Crystal & Symmetry & Case & Theory & Voronoi spin population of the atom [electrons] \\
\hline
O$_{4}$SiZr & I4$_{1}$/amd & complex of a F atom occupying an O lattice site and the Si vacancy, charge 0, spin 1/2, about Cs symmetry, nucleus: Si with 4 O at 1.62 to 1.63 Å, 3.38 Å from the atom with the most spin & DD-PBE0 on HSE06 geometries & 0.000 \\